First-principles data

crystal & system & method & remark & initial-state ΔBE(O 1s) vs. the O mean in the defect-free film [eV] & initial-state contribution to the O 1s binding energy shift, referenced to the same atom with no defect present [eV] \\
\hline
reduced-density amorphous InGaZnO4 (ρ = 5.53 g cm⁻³) & O atom (bonded to 1 In, 1 Ga and 1 Zn; 2.75 Å from the defect) at an O vacancy holding two H (charge +2; as one H on metal and a hydroxyl; the missing O was bonded to 2 In and 1 Zn; nearest metals In at 2.1 Å, In at 2.1 Å, Zn at 2.6 Å, Zn at 3.6 Å and Zn at 3.6 Å) & DFT (r2SCAN) & not checked against measurements; a learned potential made the glass; without the cell's charged background, about 0.2 eV higher per unit of positive charge; with the core hole its sign may differ & 0.22 & 0.49 \\
amorphous oxide with a metal composition of In:Ga:Zn = 1:1:2 & O atom (bonded to 1 In, 1 Ga and 2 Zn; 3.34 Å from the defect) at interstitial H (charge +1; as a hydroxyl; nearest metals Ga at 2.4 Å, Zn at 2.5 Å, Zn at 2.6 Å, Zn at 2.8 Å and Ga at 2.9 Å) & DFT (r2SCAN) & not checked against measurements; a learned potential made the glass; without the cell's charged background, about 0.2 eV higher per unit of positive charge; with the core hole its sign may differ & 0.76 & -0.04 \\
amorphous oxide with a metal composition of In:Ga:Zn = 2:1:1 & O atom (bonded to 1 In, 1 Ga and 2 Zn; 3.32 Å from the defect) at an O vacancy (charge 0; the missing O was bonded to 3 In and 1 Zn; nearest metals Zn at 1.7 Å, In at 2.1 Å, In at 2.1 Å, In at 2.6 Å and In at 3.5 Å) & DFT (r2SCAN) & not checked against measurements; a learned potential made the glass; with the core hole its sign may differ & 0.34 & 0.00 \\
amorphous In-Ga-Zn oxide (In:Ga:Zn = 1:2:1) & O atom (bonded to 1 In, 1 Ga and 1 Zn; 3.32 Å from the defect) at interstitial H (charge +1; as a hydroxyl; nearest metals Ga at 2.3 Å, Zn at 2.4 Å, Ga at 2.5 Å, Zn at 2.7 Å and Ga at 2.9 Å) & DFT (r2SCAN) & not checked against measurements; a learned potential made the glass; without the cell's charged background, about 0.2 eV higher per unit of positive charge; with the core hole its sign may differ & -0.27 & 0.13 \\
amorphous oxide with a metal composition of In:Ga:Zn = 4:2:3 & O atom (neighbours Ga at 1.88 Å (which has 4 O), In at 2.05 Å (5 O), In at 2.06 Å (5 O); 2.43 Å from the defect) at an O vacancy (charge 0; the missing O was bonded to 3 In and 1 Zn; nearest metals Zn at 1.8 Å, In at 2.1 Å, In at 2.6 Å, In at 2.7 Å and Ga at 3.1 Å) & DFT (r2SCAN) & not checked against measurements; a learned potential made the glass; with the core hole its sign may differ & 0.09 & 0.54 \\